DFT results

Compound; Case; Method; Remark; Segregation energy from a substitutional site in bulk Rh (negative if bound) (most stable site) [eV]
Cl at the Σ9 (221)[1-10] symmetric tilt grain boundary in fcc Rh; one solute atom per 0.87 nm²; RPBE; the same calculation in r2SCAN missed its lab check; -1.12